DFT results

Si(100)-(2×1), with one F on each dimer atom, etch step F(g) → F (on the site's own Sn), with the surface's Si-Si parted, and Si-F formed, and Sn-F parted (the first reaction of F• near the Sn-Si back bond of (*Si)SnF3; once the site has reacted with 2 F2; Sn in place of the reacting Si atom), 1.18 nm² cell; r²SCAN+rVV10 (remark: this method missed its lab check on barriers; another bond may react more easily; no saddle was found; semilocal DFT tends to lower or remove radicals' barriers); barrier height measured from the initial state of the reaction path 0.00 eV